Within r²SCAN ΔSCF on r²SCAN+rVV10 geometries, a C atom (in C2H4O; bonded to H, O and C, and to O of the surface) of reacted MeCHO (inserted into a surface Si-O bond) on amorphous SiO<sub>2</sub> bearing 4.1 OH groups per square nanometer (coverage 0.69 per nm²) (remark: not checked against measurements; one small patch, and a learned potential made the glass; the surface is metastable, as it has a lower form; other products may be lower) is found to have a core-level C 1s binding-energy shift (relative to C bonded to H, O and C in gaseous MeCHO) of 0.05 eV, an initial-state part of the C 1s shift (relative to C bonded to H, O and C in gaseous MeCHO) of 1.53 eV and a final-state (screening) part of the C 1s shift (relative to C bonded to H, O and C in gaseous MeCHO) of -1.48 eV.